P63/mmc GaS(0001) on R-3 In6WO12(12-3-1), fit 2
functional: r2SCAN+rVV10
ideal work of separation: 0.455 J m⁻²
shortest nearest-neighbor distance across the interface: 3.01 Å
interface dipole barrier: -0.547 eV

Imma Zn2SnO4(001) [spinel (100)] on Pm-3m BaSnO3(110), fit 2
functional: r2SCAN+rVV10
ideal work of separation: 1.45 J m⁻²
shortest nearest-neighbor distance across the interface: 2.06 Å
interface dipole barrier: 0.0536 eV

hexagonal ZrNi₃(0001) with a rhombohedral PdCoO₂(0001) overlayer
functional: r2SCAN+rVV10
ideal work of separation: 4.73 J m⁻²
shortest nearest-neighbor distance across the interface: 2.38 Å
contact potential Vc: -0.411 eV

cubic BAs(110) with a cubic ZnS(110) overlayer
functional: r2SCAN+rVV10
ideal work of separation: 0.773 J m⁻²
shortest nearest-neighbor distance across the interface: 1.94 Å
interface dipole barrier: -0.319 eV

cubic BeTe(111)B with a trigonal HfTe₂(0001) overlayer, coincidence cell 2
functional: r2SCAN+rVV10
remark: this method failed a lab check: work of separation
ideal work of separation: 0.466 J m⁻²

V(110)/polar orthorhombic hafnia-structured ZrO₂(100) interface
functional: r2SCAN+rVV10
remark: this method failed a lab check: a work of adhesion's change between two substrates
ideal work of separation: 2.89 J m⁻²
W_adh (upper limit 2 × metal surface energy): 2.89 J m⁻²
contact angle: 90.6 degrees

orthorhombic ScAlN₂(010) [wurtzite (10-10)] with a cubic SrCl₂(111) overlayer, coincidence cell 3
functional: r2SCAN+rVV10
ideal work of separation: 0.762 J m⁻²
shortest nearest-neighbor distance across the interface: 2.55 Å
interface dipole barrier: 1.64 eV

cubic NaCl(100) with a tetragonal In(101) overlayer
functional: r2SCAN+rVV10
remark: this method failed a lab check: work of separation
ideal work of separation: 0.249 J m⁻²